Compound  Space group  Case  Method  Result
Fe14CoPd  I4/mmm  -  MACE-MPA-0 (machine-learned potential)  elastic constant C44 120.5 GPa; Poisson's ratio from the Hill-averaged bulk and shear moduli 0.300; vL (polycrystal) 6.139 km/s; polycrystalline shear wave velocity 3.280 km/s; Debye temperature from elastic wave velocities 475.0 K
MnPtGe  P63/mmc  -  SevenNet-l3i5 (machine-learned potential)  elastic constant C44 15.63 GPa; Poisson's ratio from the Hill-averaged bulk and shear moduli 0.439; vL (polycrystal) 3.286 km/s; polycrystalline shear wave velocity 1.080 km/s; Debye temperature from elastic wave velocities 147.5 K
Co4Pd4PtRu4  I4/m  -  PET-OMat-S (machine-learned potential)  elastic constant C44 134.3 GPa; Poisson's ratio from the Hill-averaged bulk and shear moduli 0.286; vL (polycrystal) 5.120 km/s; polycrystalline shear wave velocity 2.805 km/s; Debye temperature from elastic wave velocities 389.7 K
BaPdO3  P63mc  -  MACE-MPA-0 (machine-learned potential)  elastic constant C44 16.73 GPa; Poisson's ratio from the Hill-averaged bulk and shear moduli 0.302; vL (polycrystal) 4.046 km/s; polycrystalline shear wave velocity 2.156 km/s; Debye temperature from elastic wave velocities 285.2 K
Dy3Zn3Si2Ge  P-62m  -  MACE-MPA-0 (machine-learned potential)  elastic constant C44 57.43 GPa; Poisson's ratio from the Hill-averaged bulk and shear moduli 0.284; vL (polycrystal) 4.097 km/s; polycrystalline shear wave velocity 2.250 km/s; Debye temperature from elastic wave velocities 277.4 K
Pd3Pt2Ni3  R3m  -  EAM (force field)  elastic constant C44 49.88 GPa; Poisson's ratio from the Hill-averaged bulk and shear moduli 0.365; vL (polycrystal) 4.411 km/s; polycrystalline shear wave velocity 2.036 km/s; Debye temperature from elastic wave velocities 287.6 K
Ga3B3As4Sb2  P3m1  -  MACE-MPA-0 (machine-learned potential)  elastic constant C44 29.95 GPa; Poisson's ratio from the Hill-averaged bulk and shear moduli 0.315; Vickers hardness (empirical model) 4.566 GPa; vL (polycrystal) 4.555 km/s; polycrystalline shear wave velocity 2.367 km/s; Debye temperature from elastic wave velocities 289.9 K
Zr3Nb3Ge2Si  P-62m  -  SevenNet-0 (machine-learned potential)  elastic constant C44 38.09 GPa; Poisson's ratio from the Hill-averaged bulk and shear moduli 0.384; vL (polycrystal) 5.261 km/s; polycrystalline shear wave velocity 2.286 km/s; Debye temperature from elastic wave velocities 290.9 K
ordered Cs0.25Rb0.75GdS2  R-3m  using the CsRb3Gd4Se8 cell parameters  HSE06 hybrid DFT  elastic constant C44 12.67 GPa; max. atomic spin moment ms 7.026 μB; Poisson's ratio from the Hill-averaged bulk and shear moduli 0.198; vL (polycrystal) 3.491 km/s; polycrystalline shear wave velocity 2.143 km/s; Debye temperature from elastic wave velocities 221.7 K
MnNi2P  P4/mmm  -  PET-OMat-S (machine-learned potential)  elastic constant C44 71.10 GPa; highest Γ-point phonon frequency of the simulation cell 304.0 cm-1; Poisson's ratio from the Hill-averaged bulk and shear moduli 0.319; vL (polycrystal) 5.712 km/s; polycrystalline shear wave velocity 2.947 km/s; Debye temperature from elastic wave velocities 441.2 K
Zr3NbIn2C2  P3m1  -  MACE-MPA-0 (machine-learned potential)  elastic constant C44 74.97 GPa; Poisson's ratio from the Hill-averaged bulk and shear moduli 0.268; vL (polycrystal) 5.723 km/s; polycrystalline shear wave velocity 3.222 km/s; Debye temperature from elastic wave velocities 409.1 K
Cu3Ga  Fm-3m  using the Co3Ga cell parameters  DFT (PBEsol)  elastic constant C44 143.2 GPa; Poisson's ratio from the Hill-averaged bulk and shear moduli 0.409